First-principles data

orthorhombic Ni6VTa (Cmmm) was studied in DFT (r2SCAN), where its lowest zone-center optical phonon frequency (negative if imaginary) equals 116.1 cm-1.